Sn8Sb4Te3 (C2/m), 121Sb Mössbauer spectrum
functional: r2SCAN+rVV10
mean isomer shift against InSb: -0.96 mm/s

Zn2SnSb3 (Cc), 121Sb Mössbauer spectrum
functional: r2SCAN+rVV10
mean isomer shift against InSb: -0.12 mm/s

iron antimonide (Fe₄Sb₃) (C2/m, no. 12), Sb-121 Moessbauer spectrometry
functional: r2SCAN
mean isomer shift against InSb: 0.24 mm/s

SrLa5Sb6 (C2/m), 121Sb Mössbauer spectrum
functional: r2SCAN+rVV10
mean isomer shift against InSb: 0.87 mm/s